Computed values

(Si_Al, C_N) defect pair at the 180° domain wall parallel to (21-30) in hexagonal wurtzite AlN, array of kinks spaced 2.5 cells apart on an IDB*, wall moves as the kinks move, defect of charge 0 with its members at (0.333, 0.667, 0) and (-0.333, 0.333, 0) of the non-polar parent cell, wall area 82 Å²/defect by r2SCAN+rVV10 -> shortest silicon bond at the most stable domain-wall position 1.78 Å, Si Bader charge at the energetically favoured wall site 3.10 e, shortest carbon bond at the most stable domain-wall position 1.78 Å, C Bader charge at the energetically favoured wall site -3.05 e, distance from Si to its nearest bonded neighbor in the preferred domain 1.78 Å, Bader charge of Si in its preferred domain 3.08 e